Computed values

[DFT (r2SCAN)] interstitial H at the Σ5 (310)[001] symmetric tilt grain boundary in θ-CuAl2, 1.1 solute atoms per nm² (remark: may include another fault beside the boundary; the solute's site lies off the boundary plane): shortest H-Al distance = 1.71 Å, Bader charge of the H solute = -0.90 e, expansion normal to the boundary, relative to the clean one = 0.04 Å